GGA-PBEsol run on antipolar orthorhombic (Pbca) HfO2 with Ce on 6.25% of the cation sites, with the dopants filling adjacent cation planes in turn, normal to the polar phase's c axis, Hf30Ce2O64 periodic cell, no epitaxial constraint, relaxed lattice (remark: not checked against measurements) finished: energy relative to the polar orthorhombic Pca2_1 phase = -13.6 meV per formula unit
HSE06 on r2SCAN+rVV10 geometries run on free-standing TiO2(100) (α-PbO2-type parent phase, Pbcn, No. 60, thickness of 2 cation layers), Miller indices referred to a 4.5 × 5.5 × 4.9 Å cell, clean surface (remark: not checked against measurements; the film left that phase as it relaxed, and what it became depends on the search) finished: surface excess energy per unit area relative to the parent crystal, averaged over both sides = 1.176 J/m², absolute vacuum-level difference between the two surfaces = 0.00 eV
ωB97M-V/SMD//B3LYP-D4 run on first transition state in the aqueous cleavage of the Ge-N bond of Ge(OH)3-NHGe(OH)3 (a cluster model of the oxidised surface of a nitride of Ge) by H3PO4, 3 further explicit waters, etchant at 1 mol/L, associative path; at this point: Ge-O forms finished: Ge–N(leaving group) Wiberg bond index = 0.62, IAO net charge q(Ge) of the central atom = 1.76 e, q_IAO(leaving N) = -0.89 e, Wiberg bond index of the forming Ge–O bond = 0.08
r2SCAN+rVV10 run on hydroxyl-covered monoclinic HfO2(-111) with OH densities of 2.3 nm⁻² (terminal) and 2.3 nm⁻² (bridging), C atom (in CH3O3S; bonded to 3 H and S) of reacted MeSO3H (split into CH3O3S (on Hf) and H (on O)), surface coverage 0.76 nm⁻² (remark: other products may be lower) finished: d(C–H) = 1.09 Å, d(C–S) = 1.76 Å, vertical offset Δz from the highest non-H atom of the pre-adsorption surface = 2.6 Å
LAK on r2SCAN geometries run on low-density amorphous InGaZnO4 (5.24 g/cm³), O atom (bonded to 1 In and 2 Ga at 1.83 to 2.07 Å), non-defective cell, melt-quench realization 4 (remark: such values missed their lab check; a learned potential made the glass) finished: ¹⁷O NMR quadrupolar coupling parameter C_Q = 4.25 MHz
ωB97M-V/C-PCM//B3LYP-D4 run on the aqueous cleavage of the Sn-O bond of Sn(OH)3-OIn(OH)2(H2O) (a cluster model of an oxide of In, Ga, Zn or Sn, such as IGZO or ITO) by HF, 3 further explicit waters, etchant at 1 mol/L, a path on which the metal first binds the new group (remark: this method missed its lab check; includes the metal's uptake of water; the metal may hold too few waters; forms with a further bridge, which can be much lower, were left out) finished: Gibbs free energy of association of the separated reactants into the reactant complex at 25 °C = -88.3 kJ mol⁻¹, ΔG of TS1 for Sn-F bond formation at 25 °C with respect to the separate reactants = -66.0 kJ mol⁻¹, free energy at 25 °C of the intermediate with the bond unbroken and a new non-aqua ligand on the metal centre, relative to the isolated reactants = -139.1 kJ mol⁻¹, Gibbs free energy of TS2 (Sn–O bond cleavage) relative to the separated reactants at 25 °C = -82.2 kJ mol⁻¹, ΔGPC relative to isolated reactants (T = 25 °C) = -81.6 kJ mol⁻¹
rev-vdW-DF2 run on iridium (111) surface with adsorbed SiF, A = 1.03 nm² (remark: at best metastable in rev-vdW-DF2; lies above a mixture of thinner and denser layers in rev-vdW-DF2) finished: electron work function at a surface coverage of 13.6 nm⁻² = 6.15 eV, Δq_Bader per adsorbate (mean, negative for electron gain) at 13.6 nm⁻² = 0.80 e
DFT-LDA run on 4-layer stack of BN in Ab Ca Ac Cb stacking, stacking listed bottom to top, anions in uppercase (remark: not checked against measurements) finished: difference in mean electrostatic potential at the atomic sites (layer 2 minus layer 1, counted from the bottom) = -129.0 mV, difference in mean electrostatic potential at the atomic sites (layer 3 minus layer 2, counted from the bottom) = 0.0 mV, difference in mean electrostatic potential at the atomic sites (layer 4 minus layer 3, counted from the bottom) = 129.0 mV
HISS run on HfZrO4 (space group Pc), Mn on Hf's site, net spin 4 μB at charge -1 and 5 μB at charge -2 (remark: the host also self-traps holes; such values missed their lab check) finished: vertical transition energy for radiative hole capture, initial charge state -2 = 1.51 eV, vertical photoionization energy for hole emission from charge state -1 = 4.77 eV
rev-vdW-DF2 run on HCO adsorbed on Rh(111) precovered with 4.0 C per nm², 1.01 nm² cell (remark: this method missed its lab check on clean surfaces; an adsorbed state may be short-lived) finished: adsorption energy difference from the bare surface (positive if weaker) = 0.22 eV
r2SCAN-D4//ωB97X-D3(BJ) run on electron-impact ion-pair formation from gas-phase ZrCl3 giving ZrCl2⁺ and Cl⁻ (remark: not checked against measurements) finished: thermochemical reaction threshold ΔE(0 K) = 8.92 eV
r2SCAN+rVV10 run on hydroxylated (101) face of α-cristobalite SiO2 with 4.9 OH nm⁻² present as single silanols, band of the rock of CH3 bonded to In (mixed with the motion of the slab's own bonds; 4 modes per cell) at the reacting site after the step O-H* + InMe3 → O-InMe2* + CH4, simulation cell of 1.6 nm² (remark: the product may have lower forms; less sure, as it couples to atoms that were held) finished: band composition (share of the assigned motion) = 69 %
B2GP-PLYP-D3(BJ)//ωB97X-D3(BJ) run on gas-phase dissociative electron attachment e⁻ + SbMe2(NHMe) → SbMe(NHMe) + CH3⁻ (remark: not checked against measurements) finished: thermochemical reaction threshold ΔE(0 K) = 2.42 eV
B2GP-PLYP-D3(BJ)//ωB97X-D3(BJ) run on gas-phase DEA reaction e⁻ + OsCl → Os + Cl⁻ (remark: not checked against measurements; includes a large, rough spin-orbit shift) finished: thermochemical reaction threshold ΔE(0 K) = 0.03 eV
HSE run on zinc-blende InP (space group F-43m), Ta on In's site finished: nearest-neighbour Ta–P distance, charge state +2 = 2.40 Å, displacement of Ta from the lattice site in charge state +2 = 0.06 Å
optB88-vdW//rev-vdW-DF2 run on surface reaction Ta(NH)I5(ads) + H(ads) → Ta(NH)I4(ads) + HI(ads) on N-terminated ε-TaN(10-11) (remark: this method puts whole depositions too far uphill; a pose with a barely broken bond is lower) finished: ΔE_rxn (species adsorbed separately) = -1.36 eV
transition-state theory on optB88-vdW//r2SCAN+rVV10 run on bare W(110), reaction HfCp(NMe2)3 → C11H22HfN3* + H* (by C-H scission; HfCp(NMe2)3 = (cyclopentadienyl)tris(dimethylamido)hafnium) at a full inhibitor layer of benzaldehyde (bound by benzaldehyde → C7H5O* + ½ H2; 2.0 per nm²), 1.48 nm² cell, gas at 10 Pa (remark: not checked against measurements; a product has no bond to the surface, and might desorb; an unconfirmed saddle; with estimated vibrations) finished: log10 of the reverse rate constant in s⁻¹ at 250 °C = 6.1
r2SCAN+rVV10 run on perovskite-type SrTiO3, pseudomorphic (110) film on SrRuO3, Cc symmetry (remark: not checked against measurements; its symmetry isn't settled) finished: elastic strain energy relative to the stress-free state = 1.0 meV per formula unit, average in-plane normal stress (positive in tension) = 1.0 GPa, biaxial strain (positive = tensile) = 0.32 %
r2SCAN+rVV10 run on dicobalt hexacarbonyl tert-butylacetylene adsorbed on Ru(0001), with a quarter layer of O in hcp hollows (2×2), coverage 0.57 per nm², intact (remark: not checked against measurements; partly dissociated, with a bond stretched by over 18%; at best metastable, as a reacted form is lower in r2SCAN+rVV10; a bond of the surface opens) finished: adsorption energy (negative if bound) = -3.83 eV
ωB97M-V/SMD//B3LYP-D4 run on first intermediate on the aqueous Si–N cleavage pathway for NH3-assisted water attack on the silicon nitride cluster SiF3-N(SiH3)2, 3 further explicit waters, etchant at 1 mol/L, associative path; at this point: adduct finished: Si–N(leaving group) Wiberg bond index = 0.74, IAO net charge q(Si) of the central atom = 1.98 e, q_IAO(leaving N) = -1.33 e, Wiberg bond index (WBI) for the new Si-O bond = 0.57
GGA-PBEsol run on metallic silver, migration of the Ti_Ag–Vac_Ag pair, path: the lowest for long-range travel (remark: a rival form or path lies close; this method missed its lab check) finished: migration volume ΔVm = ∂Em/∂P = 2.2 Å3, lowest slope of migration energy vs. tensile biaxial strain in the (111) plane among hop orientations = -27 meV/%, biaxial strain sensitivity of the activation energy for migration, (111) plane, tension positive, signed maximum over orientations = -9 meV/%, lower limit over orientations of the slope of hopping barrier versus tensile strain, uniaxial loading along [100] = -64 meV/%, maximum strain derivative of the migration barrier over orientations, uniaxial stress along [100] (tensile strain positive) = 29 meV/%
RPBE//r2SCAN+rVV10 run on pristine TiN(100), (3-aminopropyl)triethoxysilane adsorbed, supercell area of 1.16 nm² (remark: not checked against measurements; crowded by its periodic images) finished: adsorption energy for molecular (undissociated) adsorption, negative if favorable = 0.69 eV
scalar-relativistic Hartree-Fock run on an isolated pair of neutral Fe and Pt atoms, lowest electronic state found, head-on collision, by centre-of-mass energy (remark: not checked against measurements) finished: minimum approach distance at an energy of 300 eV = 0.862 Å, minimum approach distance at an energy of 1000 eV = 0.649 Å, minimum approach distance at an energy of 3000 eV = 0.4717 Å
r2SCAN+rVV10 run on coherent, periodic (111) multilayer of perovskite-phase SrTiO3 and SrSnO3, sublayers of 1 and 1 cation planes, respectively, stress-free P21/c structure (remark: not checked against measurements) finished: average bond length dav of Sr = 2.728 Å, smallest nearest-neighbor distance around Sr = 2.541 Å, effective CN of Sr atoms = 10.2, largest deviation of Sr from its ideal lattice site = 0.06 Å, average bond length dav of Sn = 2.046 Å, smallest nearest-neighbor distance around Sn = 2.046 Å
PBE0-D3(BJ)//ωB97X-D3(BJ) run on gas-phase dissociative electron attachment e⁻ + TeH(NHMe) → TeH + NHMe⁻ (remark: not checked against measurements) finished: thermochemical reaction threshold ΔE(0 K) = 1.55 eV
r²SCAN run on am-Ga2O3, O atom (neighbours Ga at 1.86 Å (which has 4 O), Ga at 1.86 Å (3 O), Ga at 1.90 Å (4 O); 3.14 Å from the defect) at an O vacancy holding one H (charge 0; as H on metal; the missing O was bonded to 3 Ga; nearest metals Ga at 1.6 Å, Ga at 1.8 Å, Ga at 2.0 Å, Ga at 3.2 Å and Ga at 3.4 Å) (remark: not checked against measurements; a learned potential made the glass; this form is never the stable one in HSE06) finished: ¹⁷O isotropic hyperfine coupling constant = -61.4 MHz, ¹⁷O hyperfine principal value (smallest in magnitude) = -52.9 MHz, ¹⁷O hyperfine principal value (intermediate in magnitude) = -53.0 MHz, principal ¹⁷O HFCC (largest in magnitude) = -78.3 MHz
r2SCAN with half a core hole run on amorphous In-Ga-Zn-O (In:Ga:Zn = 2:2:1), O atom (neighbours Zn at 1.89 Å (which has 4 O), In at 2.05 Å (5 O), In at 2.07 Å (6 O)), quenched sample no. 2, free of defects, convolved with a 1 eV broadening function, energies calibrated on the observed peak of ZnO (remark: such values missed their lab check; a learned potential made the glass) finished: onset energy of the oxygen K-edge NEXAFS spectrum at the 0.25 Mb level = 530.94 eV, O K-edge XAS intensity-weighted average energy (IWAE, 528–548 eV) = 538.77 eV, energy position of peak 1 of 4 in the O K-edge X-ray absorption near-edge structure = 532.3 eV, energy of the 2nd of 4 peaks in the O K-edge XANES = 536.7 eV, O K-edge photoabsorption peak location (no. 3 of 4) = 538.3 eV, O K-edge XAS peak position (4th of 4 peaks) = 542.1 eV
LAK on r2SCAN geometries run on amorphous In-Ga-Zn-O (In:Ga:Zn = 2:1:1), In atom (neighbours O at 2.04, 2.10, 2.11 and 2.18 Å; nearest metal Zn at 2.94 Å; 2.47 Å from the defect) at an O vacancy (charge +1; the missing O was bonded to 3 In and 1 Zn; nearest metals In at 2.1 Å, Zn at 2.2 Å, In at 2.3 Å, In at 2.5 Å and Ga at 3.3 Å) (remark: not checked against measurements; a learned potential made the glass; it may ionize in a larger cell; the isotropic part lacks core polarization; this form is never the stable one in HSE06) finished: Fermi contact term for ¹¹⁵In = 254 MHz, ¹¹⁵In A-tensor principal value (smallest by absolute value) = 251 MHz, ¹¹⁵In HFCC (intermediate-magnitude principal component) = 252 MHz, largest-magnitude eigenvalue of the In-115 hyperfine matrix = 260 MHz
r2SCAN-D4//ωB97X-D3(BJ) run on electron-induced heterolytic cleavage of gas-phase As(NH2) into the As cation and the NH2 anion (remark: not checked against measurements; a ground state's spin is unsure; an atom's spin-orbit lowering may be too small) finished: thermochemical reaction threshold ΔE(0 K) = 12.04 eV
rev-vdW-DF2 on r2SCAN+rVV10 geometries run on amorphous Si2N2O, reaction Si-N + HBr → Si-Br + H-N of one molecule with one Si-N bond, at one 1.87 Å bond picked for a low product, with the attacked Si bonded to 1 O and 3 N, and the leaving N to 3 Si at angles of 89° and 153° to the bond (remark: the same calculation in r2SCAN+rVV10 missed its lab check on reaction energies; a learned potential made the glass) finished: ΔE_rxn (vs. free molecule + empty glass, negative = favourable) = -0.69 eV
HSE06 on r2SCAN geometries run on amorphous In-Ga-Zn-O (In:Ga:Zn = 1:3:6), O atom (of those within 4 Å) whose 1s level changes most at an O vacancy (charge +2) (remark: such values missed their lab check; a learned potential made the glass; some sites aren't minima in HSE06; some sites include a lasting rearrangement of the glass) finished: size of the quadrupole coupling C_Q of ¹⁷O (mean over the 4 sites where it's bonded to 1 In, 1 Ga and 2 Zn) = 2.87 MHz
HSE06 on r2SCAN+rVV10 geometries run on HfO2:La,F (P21/c monoclinic) with 6.25% cation-site La and 3.12% anion-site F, relaxed lattice parameters and positions (zero stress), one Hf30La2O62F2 SQS, no configurational averaging (remark: not checked against measurements) finished: calculated band gap (counting any defect levels) = 5.78 eV